DFT results

According to r2SCAN, the Y_Hf–Y_Hf pair in o-hafnia (Pca21) (most stable configuration of each charge state) (remark: not checked against measurements) has an Ω_rel at q = 0 of 18.6 Å³, a rate of change of formation energy with (001) in-plane biaxial tensile strain at charge 0 of -322 meV/% and a slope of defect formation energy vs. axial tensile strain, uniaxial stress in the [100] direction, q = 0 of -57 meV/%.